First-principles data

compound; symmetry; theory; effective mass of electrons [m₀]
vacancy-ordered double perovskite Cs2TeCl6; Fm-3m; r²SCAN+rVV10; 0.64
perovskite CsCaH3; Pm-3m; r²SCAN; 0.49
Sr₃YIrO₆; R3̄c; r²SCAN; 1.40
YNbON₂; Pmc2₁; r²SCAN; 0.95
Nd(HSeO3)(SeO3)·2H2O; P212121; r²SCAN+rVV10; 3.40
CsCeNb₂O₇; P4/mmm; r²SCAN+U; 0.57
ZnGeO₃ ilmenite; -; r²SCAN; 0.26
RbKRhF6; P3m1; r²SCAN; 20.00
MgFe2(PO4)2; C2/c; r²SCAN+U; 8.20
LaP₃O₉; C222₁; r²SCAN; 19.00
ThZrN₂Te; P2₁/m; r²SCAN; 1.00
Ra₄CaS₅; R3̄m; r²SCAN+rVV10; 0.47
RbCdAs; P6₃/mmc; r²SCAN+rVV10; 0.03
InVI₂F; P4/mmm; r²SCAN+U+rVV10; 0.22
LiZnPSe₄; I4̄; r²SCAN+rVV10; 1.00
BaCa2SbAs; P4mm; r²SCAN+rVV10; 0.53
EuAlTaO₅; C2/c; r²SCAN; 1.20
TcO3Cl; P21/c; r²SCAN+rVV10; 5.40
C₇H₆Cu₂I₂N₂; P2₁/c; r²SCAN+rVV10; 3.20
LaCuS₂; P2₁/c; r²SCAN; 0.71
NbMoS₄; Pm; r²SCAN+rVV10; 1.10
In2S3; R-3; r²SCAN; 0.15
Ba₂Cu₂ThS₅; C2/m; r²SCAN; 0.64
Na₂CeO₃; C2/m; r²SCAN; 23.00